Calculated properties

compound & symmetry & system & theory & remark & result \\
\hline
Na3TaS4 & I-42m & Ru substituting for Ta, 1 in 5 & r2SCAN & - & ΔE$_{sub}$ 4.6 eV \\
BaSrZnAl & R3m, No. 160 & (11$\bar{2}$0) surface plane, 8.9 Å film & vdW-DF3-opt2 & - & mean density of states in a window of roughly ±0.2 eV centred on E$_F$ 1.228 states/eV per atom \\
Ga$_2$GeSe & I$\bar{4}$2d, No. 122 & (110) surface plane, 6.1 Å film & PBEsol & - & E$_{surf}$ 0.6 J m⁻² \\
Ca$_3$RhZn$_3$ & P$\bar{1}$, No. 2 & copper dopant on a zinc site (3-fold site), 1 in 12 & PBEsol & - & mean density of states in a window of roughly ±0.4 eV centred on E$_F$ 0.603 states/eV per atom \\
CsTiTe$_2$ & C2/c, No. 15 & (001) surface plane, 5.9 Å film & HSE06 & - & ionization potential (IP) 5.5 eV \\
LaZn$_2$As$_2$ & - & slab cut parallel to the (10$\bar{1}$1) plane, about 10 Å thick (on the ordered crystal's own axes) & HSEsol+SOC & - & mean density of states in a window of roughly ±0.2 eV centred on E$_F$ 0.313 states/eV per atom \\
SrPb$_2$I$_2$Br$_4$ & Pm, No. 6 & - & PET-OMat-S (machine-learned potential) & doubtful: it includes the strain energy of another functional's geometry & mixing energy relative to SrPb$_2$Br$_6$ and SrPb$_2$I$_6$ in the R$\bar{3}$m structure 11.71 meV atom⁻¹ \\
In6Se3S5 & Cm & - & PET-MAD-S 1.6 (machine-learned potential) & - & S-wave velocity of the polycrystalline material 1.670 km/s; θ$_D$ from elastic constants 191.1 K \\
Na$_2$Ga$_2$GeSe$_6$ & Fdd2, No. 43 & - & HSE06 & - & theoretical maximum bandgap in the neighbourhood of the Fermi energy 2.833 eV; theoretical energy gap between occupied and unoccupied states 2.833 eV \\
CaZnGe & P63/mmc & (11-20) surface, 8.5 Å film & SevenNet-0 (machine-learned potential) & - & E$_{surf}$ 0.8 J m⁻² \\
SrRu$_2$O$_6$ & P$\bar{3}$1m, No. 162 & osmium dopant on a ruthenium site, 1 in 6 & GAM & - & net spin magnetization integrated over the cell 0.000 μ_B; largest on-site spin moment 0.001 μ_B \\
RuFeIrSi & F$\bar{4}$3m, No. 216 & (110) surface plane, 4.2 Å film & HSE06 & - & mean density of states in a window of roughly ±0.2 eV centred on E$_F$ 0.343 states/eV per atom; spin polarization near E$_F$ -1.11 %; largest on-site spin moment 3.618 μ_B \\
V$_3$Ru$_5$ & Pbam, No. 55 & (100) surface plane, 13.0 Å film & r²SCAN+SOC & - & theoretical energy band gap 0.0 eV \\
SnPbSb2O4Cl2 & Amm2 & - & PBEsol & - & incompressibility 58 GPa \\
TaMnPt$_2$ & P4/mmm, No. 123 & hafnium dopant on a tantalum site, 1 in 8 & r2SCAN & - & ΔE$_{sub}$ -1.1 eV \\
TiNbAl$_2$ & P4/mmm, No. 123 & neutral missing aluminum atom, 32-atom cell, from the pure elements & SevenNet-0 (machine-learned potential) & - & formation energy 2.6 eV \\
calcium squarate (CaC$_4$O$_4$) & I4$_1$/amd, No. 141 & (110) surface plane, 9.7 Å film & r2SCAN & - & conduction band minimum below the vacuum level 3.4 eV \\
Zr$_8$Ga$_3$Co & P422, No. 89 & - & PBEsol & - & polycrystalline longitudinal elastic wave velocity v$_l$ 4.542 km/s; S-wave velocity of the polycrystalline material 1.809 km/s; θ$_D$ from elastic constants 227.9 K \\
PdAgF$_4$ & - & slab cut parallel to the (100) plane, about 11 Å thick ({110} on the underlying tetragonal axes), with Cl for the outermost F & PBEsol & - & mean density of states in a window of roughly ±0.2 eV centred on E$_F$ 0.512 states/eV per atom \\
Pd$_5$AuCu$_2$ & I4/mmm, No. 139 & cadmium dopant on a copper site, 25% Cd & r²SCAN+SOC & - & mean density of states in a window of roughly ±0.4 eV centred on E$_F$ 0.771 states/eV per atom \\
Ruddlesden-Popper strontium orthotitanate & I4/mmm, No. 139 & (100) surface plane, 9.7 Å film & HSE06 & - & mean NN distance 2.085 angstrom; film thickness (nucleus to nucleus) 7.891 angstrom; shortest nearest-neighbor distance 1.842 angstrom \\
indium(III) bromide (InBr$_3$) & C2/m, No. 12 & 2D form, 3 layers & PBEsol+D3 & - & ionization potential (IP) 7.0 eV \\
La$_2$Ir$_2$Ni & Immm, No. 71 & - & PBEsol & - & lowest zone-center optical phonon frequency (negative if imaginary) 62.80 cm-1 \\
ScCoNiGa & F$\bar{4}$3m, No. 216 & neutral cobalt antisite on the scandium site, 32-atom cell, from the pure elements & HSE06 & doubtful: it includes the strain energy of another functional's geometry & formation energy 0.8 eV \\